DFT results

compound  symmetry  case  theory  remark  surface formation energy [J/m²]
trigonal SrAl2Si2(20-21) surface  P-3m1  -  r²SCAN  -  0.80
tetragonal Zr4PtGa(211) surface  I422  -  r²SCAN  -  1.73
monoclinic Al2S3(100) surface  Cc  -  r²SCAN  -  0.56
Cu5Zn8  I-43m  (411) surface  r²SCAN  -  1.47
rhombohedral Zr3C(0001) surface  R-3m  -  r²SCAN  -  1.66
tetragonal LiSn3Se4(100) surface  I4/mmm  -  RPBE  -  0.04
monoclinic CuSn2As3(100) surface  Cc  -  RPBE  -  0.43
Ho2Rh3Si5  Ibam  (010) surface  r²SCAN  -  1.57
Fe11Os5  P4/mmm  (211) surface  r²SCAN  -  2.99
Fe3Rh4Si  R-3m  (11-20) surface  r²SCAN  -  1.94
O3-type Na3BiNi2O6(11-1) surface  -  -  r²SCAN+U  -  1.01
monoclinic Cu16Zn8Ge8OS31(021) surface  Cm  -  r²SCAN  may be polar  0.57